First-principles data

When tetragonal (P42/nmc) ZrO2 with Cd on 6.25% of the cation sites and compensating vacancies on 3.12% of the O sites (stress-free, one quasi-random Zr30Cd2O62 cell) is calculated with DFT (LDA) (remark: the same calculation in r2SCAN+rVV10 missed its lab check), the energy relative to the polar o-phase (Pca2_1) is -25.2 meV per formula unit.
When a regular In-O bond near the interface of amorphous SiO2 on amorphous InGaZnO4 (model 2) (0.4 Å into the amorphous SiO2 from interface 1, total charge 0, reaction: In-O + H2O → In-OH + H-O) is calculated with DFT-r2SCAN (remark: one path at one site in one model; the bonds that change differ from those named; an end point may not be fully relaxed; the path dips below its end; the start differs between HSE06 and r2SCAN; only H's modes are counted, with one too many at the saddle; not checked against measurements), the change in forward barrier height due to zero-point energy, for hydrogen is -0.024 eV, the ZPE correction to Ea,fwd with D in place of H is -0.017 eV, the zero-point energy correction to the reverse barrier for hydrogen is -0.022 eV, the zero-point contribution to the barrier of the back reaction with deuterium is -0.016 eV, the ZPE(final state) − ZPE(initial state), H isotope is -0.002 eV and the zero-point energy contribution to ΔE of reaction, with deuterium is -0.001 eV.
When the reaction Si-H + NH3 → Si-NH2 + H2 of one molecule with one Si-H bond in hydrogenated amorphous silicon carbon nitride (SiCN:H) with 39 at.% H (model composition Si₃₆N₂₂C₂₈H₅₄) (attack at Si bearing 1 H, 1 N and 2 C, leaving H attached to 1 Si, at one 1.49 Å bond selected for a low-energy TS) is calculated with r2SCAN+rVV10 (remark: the glass is a bond-switching model; the highest of 2 saddles), the ZPE correction to the TS energy (relative to the gas-phase molecule and the empty glass) is 0.08 eV.
When the bromine–zirconium neutral-atom pair in isolation (collision: head-on, energy: CM frame, electronic state: lowest found) is calculated with scalar-relativistic Hartree-Fock (remark: not checked against measurements), the distance of closest approach r0 at E = 1 eV is 1.962 angstrom, the distance of closest approach r0 at E = 3 eV is 1.879 angstrom, the distance of closest approach r0 at E = 10 eV is 1.701 angstrom, the distance of closest approach r0 at E = 30 eV is 1.464 angstrom, the distance of closest approach r0 at E = 100 eV is 1.158 angstrom and the distance of closest approach r0 at E = 300 eV is 0.882 angstrom.
When the originally bare (0001) face of alpha-Al₂O₃ after uptake of 10.2 HCl molecules per square nanometer (periodic surface cell, 1.37 nm² in area) is calculated with HSE06//r2SCAN+rVV10 (remark: a rebuilt layer, which a real surface needn't reach), the ΔE_vac vs. the unmodified surface (referenced to the potential deep in the slab) is 2.12 eV.
We ran RPBE on r2SCAN geometries on dissolved W in Ta4N3 (space group I4/mmm) (an ordered alloy, rich limits set by the pure elements or spontaneous vacancies, ignoring other compounds) (remark: the same calculation in r2SCAN missed its lab check; this route is in doubt) and found that its equilibrium activation energy for diffusion by the Ta vacancy mechanism, relative to its most stable site (Ta-rich limit) is 3.90 eV and its equilibrium Ea for Ta-vacancy-assisted diffusion from the ground-state site, N-rich is 3.81 eV.
When the reaction O-H* + HfCl4 → O-HfCl3* + HCl at a full inhibitor layer of pyrrole (bound by pyrrole + OH* → C4H4N* + H2O; 3.3 per nm²) on amorphous HfO2 with 6.7 OH per nm² (1.19 nm² cell, gas at 10 Pa) is calculated with transition-state theory on ωB97M-V//r2SCAN+rVV10 (remark: not checked against measurements; from a constrained structure, not a true saddle; one patch of a glass that a learned potential made; the true top may be higher; with estimated vibrations), the base-10 logarithm of the per-site net rate in s⁻¹ at 150 °C, assuming no competing reactions is -0.9, the base-10 logarithm of the per-site net rate in s⁻¹ at 250 °C, assuming no competing reactions is -0.9 and the base-10 logarithm of the per-site net rate in s⁻¹ at 350 °C, assuming no competing reactions is -1.0.
When a phosphorus-for-oxygen substitution in quartz-type germanium oxide is calculated with DFT-HSE06 (remark: the host's gap may be too narrow; not checked against measurements), the (+3/+1) level relative to the valence band maximum is 2.54 eV, the (+3/+1) level's depth below the conduction band minimum is 3.31 eV, the (+1/0) level relative to the valence band maximum is 3.33 eV, the (+1/0) level's depth below the conduction band minimum is 2.52 eV, the (0/-1) level relative to the valence band maximum is 4.36 eV and the (0/-1) level's depth below the conduction band minimum is 1.49 eV.
We ran DFT-r2SCAN on amorphous InGaZnO4 of low density (5.24 g/cm³) (remark: a learned potential made the glass) and found that its share of In atoms that are 4-coordinate is 8 %, its share of In atoms that are 5-coordinate is 66 %, its share of In atoms that are 6-coordinate is 26 % and its share of In atoms that are 7-coordinate is 1 %.
When germanium on a lattice site paired with oxygen on a lattice site in diamond (carbon) (energetically preferred configuration in each charge state) is calculated with DFT-HSE06, the algebraically smallest eigenvalue of Pij, the elastic dipole tensor, in the +1 charge state with EF at the valence-band edge (positive if the crystal expands) is 23.2 eV, the P2 (principal elastic dipole components ordered P1 ≤ P2 ≤ P3, positive = expansive), q = +1, EF = E_VBM is 33.8 eV and the largest principal elastic dipole component, q = +1, Fermi level referenced to and set at the VBM (positive sign for lattice dilation) is 55.5 eV.
We ran DFT-r2SCAN on the migration of a substitutional Zn impurity atom into a neighboring V_Ta in cubic tantalum metal (Ta) (space group Im3̄m, cubic) (migration path of 2.86 Å, initial-to-final site vector (0.5, 0.5, 0.5) in crystal coordinates) (remark: not checked against measurements) and found that its activation barrier for the jump is 0.64 eV.
When an F atom (bonded to Ti, and to Ir of the surface; one of 2 alike) of intact adsorbed TiF4 on bare (111)-oriented iridium surface (coverage = 0.98/nm2) is calculated with r2SCAN on r2SCAN+rVV10 geometries, the ground-state Bader charge of F is -0.66 e, the Bader charge on F in the core-hole state, including the charge of the hole is -0.03 e and the ΔN_Bader of the adsorbate (core-hole state minus ground state, overestimates charge transfer) is 0.50.
When a calcium-for-indium substitution in c-indium sesquioxide (24d Wyckoff site with 6 oxygen neighbors, average site–O distance 2.19 Å) is calculated with DFT-r2SCAN, the Bader charge on Ca for defect charge state q = -1 is 1.57 e.
When Zr-substituted polar orthorhombic HfO₂ (75% of cation sites) with plane-by-plane dopant filling of adjacent cation planes normal to the Pca2_1 c axis (zero external stress, Zr₂₄Hf₈O₆₄ periodic cell, one domain, index 1 for the long axis and 3 for the polar axis, pointing along P relative to fluorite) is calculated with r2SCAN+rVV10, the clamped-ion piezoelectric coefficient e33 is 0.65 C/m2, the internal-strain term of e33 is -2.23 C/m2 and the clamped-ion component C33 of the elastic tensor is 431 GPa.
We ran r2SCAN+rVV10 on a free-standing (101) slab of polar orthorhombic (Pca21) Hf₀.₅Zr₀.₅O₂ with 8 cation layers (polar axis: c, ordering: alternate Hf and Zr planes, adsorbates per 37 Å²: 1 OH⁻ on positive face, 1 H⁺ on negative face) (remark: not checked against measurements) and found that its average metal–oxygen bond distance for O bonded to 2 cations at the negatively poled surface is 1.98 angstrom, its average Bader charge of 2-fold cation-coordinated oxygen at the negatively polarized surface is -1.24 e, its average metal–oxygen bond distance for O bonded to 3 cations at the negatively poled surface is 2.15 angstrom, its average Bader charge of 3-fold cation-coordinated oxygen at the negatively polarized surface is -1.32 e, its avg. OH–cation bond length (CN 2, negative polar face) is 2.23 angstrom and its average Bader charge of OH coordinated to 2 cations on the negatively polarized surface is -0.71 e.
We ran RPBE//rev-vdW-DF2 on the dissociation of CH₂C(C)CH₂* into CH₂CC* and CH₂* on Mo/N-terminated β-Mo₂N(001) (remark: not checked against measurements; the program warned about an electronic state) and found that its ΔE_rxn (species adsorbed separately) is 0.46 eV.
When the reaction RuCl4* + BH2* → RuCl3* + BH2Cl* on Ru(0001) is calculated with rev-vdW-DF2 (remark: this method missed its lab check; further bonds break past the saddle), the activation energy Ea (reference: reactants adsorbed separately) is 0.56 eV.
When an O atom (bonded to 2 Ga and 1 Zn; 2.91 Å from the defect) at an O vacancy (charge 0; the missing O was bonded to 1 Ga and 2 Zn; nearest metals Ga at 1.5 Å, Zn at 1.7 Å, Zn at 1.7 Å, Zn at 3.4 Å and Zn at 3.4 Å) in amorphous 1:1:4 indium-gallium-zinc oxide is calculated with DFT-r2SCAN (remark: not checked against measurements; a learned potential made the glass; with the core hole its sign may differ), the O 1s XPS binding energy shift (initial-state approximation) referenced to the mean of all O sites in the defect-free film is 0.02 eV and the O 1s binding energy shift in the initial-state approximation, relative to the same atom without the defect is -0.12 eV.
We ran ωB97M-V//ωB97X-D3(BJ) on Br atom elimination from NHBr upon gas-phase electron capture to leave the NH⁻ anion (remark: not checked against measurements) and found that its 0 K thermochemical threshold energy is 1.78 eV.
We ran r2SCAN with half a core hole on an O atom (of a hydroxyl; neighbours Ga at 1.90 Å (which has 4 O), In at 2.28 Å (6 O), In at 2.56 Å (7 O); H at 0.979 Å; 0.98 Å from the defect) at interstitial H (charge +1; as a hydroxyl; nearest metals Ga at 2.4 Å, In at 2.7 Å, Ga at 3.0 Å, Ga at 3.0 Å and In at 3.1 Å) in amorphous indium-gallium oxide (1:1 In:Ga) (1 eV line broadening, absolute energy scale set by the measured peak of ZnO) (remark: not checked against measurements; a learned potential made the glass) and found that its maximum cross-section σ_max of the 1st of 3 O K-edge absorption peaks is 0.75 Mb, its O K-edge XAS intensity at the top of peak 2 of 3 (as a cross section) is 1.31 Mb and its σ_peak (O K-edge XAS, peak 3 of 3) is 0.96 Mb.
We ran r2SCAN+rVV10 on the reaction In(CH3)3(g) → In(CH3)2* + CH3* (dissociative adsorption; In(CH3)2 goes to the As atom and CH3 to the Ga atom) at two top atoms that surface each other across a trough (bare Ga and bare As) on clean GaAs(110) (1.35 nm² cell) (remark: not checked against measurements) and found that its E(product) − E(separated reactants) is -1.51 eV.
When the reaction Ru(dmpd)2 → C14H21Ru* + H* (by C-H scission; Ru(dmpd)2 = bis(2,4-dimethylpentadienyl)ruthenium) on Mo (110), bare (1.12 nm² supercell, gas pressure 10 Pa) is calculated with transition-state theory on r2SCAN+rVV10 (remark: this method missed its lab check on sticking probabilities; the adsorbed molecule has a nearly broken bond), the base-10 logarithm of the per-site net rate in s⁻¹ at 150 °C, assuming no competing reactions is 4.2, the base-10 logarithm of the per-site net rate in s⁻¹ at 250 °C, assuming no competing reactions is 4.1, the base-10 logarithm of the per-site net rate in s⁻¹ at 350 °C, assuming no competing reactions is 4.1 and the base-10 logarithm of the per-site net rate in s⁻¹ at 450 °C, assuming no competing reactions is 4.1.
We ran HSE06 on r2SCAN geometries on an O atom (bonded to 2 Ga and 1 Zn; 2.94 Å from the defect) at an O vacancy (charge 0; the missing O was bonded to 1 Ga and 3 Zn; nearest metals Zn at 1.5 Å, Ga at 1.5 Å, Zn at 2.0 Å, Zn at 2.3 Å and Zn at 3.4 Å) in amorphous 1:3:6 indium-gallium-zinc oxide (remark: such values missed their lab check; a learned potential made the glass) and found that its oxygen-17 quadrupolar coupling C_Q is 5.94 MHz.
When an O atom (bonded to 3 In at 2.02 to 2.26 Å) in amorphous 3:2:1 indium-gallium-zinc oxide (quenched sample no. 2, free of defects) is calculated with r2SCAN with semicore states (remark: such values missed their lab check; a learned potential made the glass), the oxygen-17 quadrupolar coupling C_Q is 4.24 MHz.